Computed values

- C17H12Cl2N2O2Pb (P-1): r2SCAN+rVV10 shifted to the HSE06 gap n(589 nm) at 26° from the a axis 1.76, n (λ = 589 nm, E at 19° to b) 1.94, RI at 589 nm (32° from the c axis) 2.01
- C2H8ClN5O (P-1): r2SCAN+rVV10 shifted to the HSE06 gap n (λ = 589 nm, E at 9° to b) 1.54, RI at 589 nm (39° from the c axis) 1.74, n(589 nm) at 26° from the a axis 1.76
- K2CeBr4Cl2 (C2/m): r2SCAN+rVV10 shifted to the HSE06 gap n(589 nm) at 26° from the a axis 1.88, RI at 589 nm (10° from the c axis) 1.97, refractive index along the b axis at 589 nm 1.98
- C16H17NO (P2_1): r2SCAN+rVV10 shifted to the HSE06 gap n(589 nm) at 19° from the a axis 1.72, RI at 589 nm (41° from the c axis) 1.79, refractive index along the b axis at 589 nm 1.81